DFT results

rev-vdW-DF2 gives AlMe2(OiPr) adsorbed on TiN(111), with a full layer of O in the places of the next N (coverage 1.08 per nm², intact) (remark: an idealized termination; a bond of the surface opens) a shortest interfacial O-Ti bond, adsorbate O to substrate Ti of 1.95 Å.